{"formula": "tetragonal BaSrMn2O5", "sg": "P4/mmm, No. 123", "xc": "r2SCAN", "average spin moment m_s per Mn site including the moments it induces [μ_B]": 3.71}
{"formula": "orthorhombic Sc3Fe4P4", "sg": "Immm, No. 71", "xc": "r2SCAN", "remark": "With all its spins parallel, the crystal lies 28 meV per spin above this order in r2SCAN, which is far more than in the model. So its spins don't follow the model, and none of these values can be relied on", "average spin moment m_s per Fe site including the moments it induces [μ_B]": 2.04}
{"formula": "MnI2", "sg": "P-3m1", "xc": "r2SCAN+U+rVV10", "average spin moment m_s per Mn site including the moments it induces [μ_B]": 5}
{"formula": "tetragonal HfFeGe", "sg": "P4/nmm, No. 129", "xc": "r2SCAN", "average spin moment m_s per Fe site including the moments it induces [μ_B]": 2.55}